Task: estimate the PBEsol+DMFT at 600 K result for orthorhombic LuFeO3 in Pnma.
Answer: proportion of states on the magnetic ions at that gap's poorer edge 36 %

Task: estimate the PBEsol+DMFT at 600 K result for alpha-MoCl3 in C2/m, No. 12.
Answer: proportion of states on the magnetic ions at that gap's poorer edge 76 %

Task: estimate the PBEsol+DMFT at 600 K result for murdochite-type Mg6MnO8.
Answer: proportion of states on the magnetic ions at that gap's poorer edge 68 %

Q: What does PBEsol+DMFT at 600 K give for Cs2Ag2CrSe4 in Ibam (double counting: following, kelvin: 600)?
A: The proportion of states on the magnetic ions at that gap's poorer edge is 0.0 %.

Task: estimate the PBEsol+DMFT at 600 K result for MnPO4 in C2/c, No. 15 (double counting: following, kelvin: 600).
Answer: proportion of states on the magnetic ions at that gap's poorer edge 66 %

Task: estimate the PBEsol+DMFT at 600 K result for La2YMn3P3O3 in P4/nmm, No. 129.
Answer: proportion of states on the magnetic ions at that gap's poorer edge 39 %

Task: estimate the PBEsol+DMFT at 600 K result for Rb3Mn2Br7 in I4/mmm, No. 139.
Answer: proportion of states on the magnetic ions at that gap's poorer edge 0.0 %

Task: estimate the PBEsol+DMFT at 600 K result for Fe5Ti3O14 in Cm, No. 8 (double counting: following, kelvin: 600).
Answer: proportion of states on the magnetic ions at that gap's poorer edge 8 %

Q: What does PBEsol+DMFT at 600 K give for wurtzite MnO?
A: The proportion of states on the magnetic ions at that gap's poorer edge is 0.0 %.

Q: What does PBEsol+DMFT at 600 K give for CaNiCo3O8 in R-3m, No. 166 (double counting: following, kelvin: 600)?
A: The proportion of states on the magnetic ions at that gap's poorer edge is 0.0 %.

Q: What does PBEsol+DMFT at 600 K give for MnNbBr6 in R-3, No. 148 (double counting: following, kelvin: 600)?
A: The proportion of states on the magnetic ions at that gap's poorer edge is 0.0 %.

Task: estimate the PBEsol+DMFT at 600 K result for KCuCoS2 in I-4m2 (kelvin: 600).
Answer: proportion of states on the magnetic ions at that gap's poorer edge 46 %

Q: What does PBEsol+DMFT at 600 K give for SrCu2O3 in Cmmm, No. 65 (double counting: following, kelvin: 600)?
A: The proportion of states on the magnetic ions at that gap's poorer edge is 61 %.

Task: estimate the PBEsol+DMFT at 600 K result for MnRuBr6 in R3 (double counting: following, kelvin: 600).
Answer: proportion of states on the magnetic ions at that gap's poorer edge 71 %

Task: estimate the PBEsol+DMFT at 600 K result for NaCr3O8 in C2/m.
Answer: proportion of states on the magnetic ions at that gap's poorer edge 8 %

Task: estimate the PBEsol+DMFT at 600 K result for Mn3Ti3O8 in P21/c, No. 14 (double counting: following, kelvin: 600).
Answer: proportion of states on the magnetic ions at that gap's poorer edge 71 %

Q: What does PBEsol+DMFT at 600 K give for K3NaFeCl6 in C2/m, No. 12?
A: The proportion of states on the magnetic ions at that gap's poorer edge is 87 %.

Q: What does PBEsol+DMFT at 600 K give for La2MgCoO6 in R-3 (double counting: following, kelvin: 600)?
A: The proportion of states on the magnetic ions at that gap's poorer edge is 71 %.

Q: What does PBEsol+DMFT at 600 K give for tetragonal MnV2O4 in I41/a, No. 88 (double counting: following, kelvin: 600)?
A: The proportion of states on the magnetic ions at that gap's poorer edge is 85 %.